Simulation summary

Crystal; Symmetry; Method; net magnetization [μ_B/atom]
Cs2CuF4; Cmce; PBE; 0.14
SSb2Te2; R-3m; r2SCAN+D4; 0.00
Sc3Cu3Sb4; I-43d; r2SCAN; 0.00
ordered Ge0.5Si0.5O2; I-4; HSE06; 0.00